First-principles data

Calculations on C on O's site with added H near the interface of amorphous HfO2 on amorphous In2O3 (2.3 Å into the amorphous In2O3 from interface 1) with hybrid DFT (HSE06) (remark: one site in one model; shallow levels aren't counted; the passivant doesn't stay bonded at the defect; includes a wider rearrangement of the stack; its depth differs with its charge) yield a Fermi-level-independent charge state in the band gap of amorphous In₂O₃ of 7 e. Calculations on a Zn atom (bonded to 4 O; 3.81 Å from the defect) (the lower in coupling of 2 such) at an O vacancy (charge 0; the missing O was bonded to 2 Ga and 1 Zn; nearest metals Ga at 1.4 Å, Ga at 1.7 Å, Zn at 2.1 Å, Ga at 3.5 Å and Ga at 3.8 Å) in amorphous Ga-Zn-O with Ga:Zn = 2:1 with LAK on r²SCAN geometries (remark: such values missed their lab check; a learned potential made the glass; the sign means little, as η is near 1) yield a nuclear quadrupole coupling constant C_Q of ⁶⁷Zn of -21.8 MHz. With DFT (r2SCAN), we obtain for one Br atom captured by the Ti monovacancy in orthorhombic titanium silicide TiSi (space group Pnma) (remark: not checked against measurements; the lowest interstitial has a host atom off its site, which may take a high barrier to reach; in the undisturbed crystal it would dissolve less, bind to vacancies more strongly and perhaps move faster; the small cell strains the interstitial, raising its energy) a base-10 logarithm of the number of vacancies per host atom needed to bind half of the bromine atoms at 100 °C of -63.4, a base-10 logarithm of the number of vacancies per host atom needed to bind half of the bromine atoms at 400 °C of -35.2 and a base-10 logarithm of the number of vacancies per host atom needed to bind half of the bromine atoms at 800 °C of -22.1. Calculations on the reaction Ru(hfac)2(CO)2(g) + 4 N2H4(g) → Ru(s) + 6 HCN(g) + 6 CO(g) + N2(g) + 12 HF(g) (hfac: hexafluoroacetylacetonate) with rev-vdW-DF2 (remark: this method missed its lab check, putting depositions too far uphill) yield a reaction energy without zero-point or thermal corrections of 6.79 eV, a thermodynamic driving force as ΔG of reaction at 200 °C, each gas at 1 bar of -9.87 eV, a thermodynamic driving force as ΔG of reaction at 300 °C, each gas at 1 bar of -12.98 eV and a thermodynamic driving force as ΔG of reaction at 400 °C, each gas at 1 bar of -16.08 eV. With ωB97M-V/SMD//B3LYP-D4, we obtain for the first transition state in the aqueous cleavage of the Si-N bond of Si(OH)3-N(SiH3)2 (a cluster model of silicon nitride) by H2O2 (keeping its O-O bond) (3 further explicit waters, etchant at 1 mol/L, associative path; at this point: Si-O forms and H transfer) a WBI(Si–N_leaving) of 0.68, a net atomic charge of the silicon centre from intrinsic atomic orbitals of 1.83 e, an IAO atomic charge on the departing N atom of -1.34 e and a Wiberg bond order of the Si–O bond being formed of 0.35. With hybrid DFT (HSE06), we obtain for S on N's site next to a vacancy of Ga in wurtzite GaN (space group P63mc) (charge 0, spin 1, about C1 symmetry, nucleus: S with 3 Ga at 2.25 to 2.29 Å, part of the defect, 3.07 Å from the atom with the most spin) (remark: the isotropic part lacks core polarization) a ³³S Fermi contact hyperfine coupling of 18.1 MHz and a ³³S anisotropic hf interaction constant b (A_parallel = a_iso + 2b) of 2.26 MHz. With DFT (r2SCAN), we obtain for Co substituting for Ru at the coincidence interface of RuAl(110) with Ta-terminated WC-type TaN(0001) (on the most strongly compressed Ru site, 1.51 nm²/solute, 6:10 matched surface cells, rotated 24.7°, TaN strained by 1.6%/-0.5%) (remark: not checked against measurements; an idealized interface, with no sites tried inside the TaN) a segregation energy from substitutional solution in the RuAl bulk (negative when the solute is bound) of 0.07 eV. Calculations on a Ru-on-Ti substitution (Ru_Ti) in rutile TiO₂ (spin state with total moment 2 μB for defect charge +2 and 3 μB for defect charge +1) with HISS (remark: depends on the cell's size) yield a mass-weighted structural difference ΔQ = (Σ m_i ΔR_i²)^½ between charge states +2 and +1 of 2.86 amu^½ Å and a max. atomic displacement, +2/+1 of 0.12 angstrom. With LC-ωPBE-D3(BJ)/SMD//B3LYP-D4, we obtain for aqueous-phase scission of the zirconium–oxygen bond in Zr(OH)F₂-OZr(OH)₃ (a molecular model for ZrO₂) by the F⁻ ion (pathway with the entering group first bound to the metal, at 1 M etchant with 3 more explicit waters) (remark: this method missed its lab check; the change with temperature is unreliable; the metal has fewer neighbors than in many solids, so may react far more easily than its film; the metal may hold too few waters; ωB97M-V's barriers on metals are below measured ones; forms with a further bridge, which can be much lower, were left out) a log₁₀(k_TST/s⁻¹) per bond (80 °C, [etchant] = 1 M) of 2.9. With r²SCAN+rVV10, we obtain for a Cl atom (bonded to Si) of intact adsorbed SiHCl3 on hydroxylated (-111) face of monoclinic-phase ZrO₂ bearing 4.5 bridging OH groups per square nanometer (θ = 0.75 nm⁻²) (remark: at best metastable, as a reacted form is lower; a bond of the surface opens) a chlorine–silicon bond length of 2.13 angstrom and a height above the topmost non-hydrogen atom of the adsorbate-free surface of 2.9 angstrom. Calculations on an O atom (bonded to 1 In, 1 Ga and 1 Zn; 3.22 Å from the defect) at an O vacancy holding two H (charge 0; as two H on metals; the missing O was bonded to 3 In and 1 Zn; nearest metals In at 2.2 Å, Zn at 2.2 Å, In at 2.3 Å, In at 2.5 Å and Ga at 3.2 Å) in a-In–Ga–Zn–O with cation ratio In:Ga:Zn = 4:1:1 with LAK on r²SCAN geometries (remark: such values missed their lab check; a learned potential made the glass) yield a ¹⁷O quadrupole coupling C_Q (eQV_zz/h) of 4.77 MHz. Calculations on the homogeneous gas reaction in which TiH(CH₃)Cl₂ and SiH₄ swap ligands to yield TiH₂(CH₃)Cl and SiH₃Cl with r²SCAN-D4//ωB97X-D3(BJ) (remark: not checked against measurements; the saddle lies below the separated products) yield an activation enthalpy at 298 K relative to the separated reactants on the singlet surface of 102.2 kJ/mol.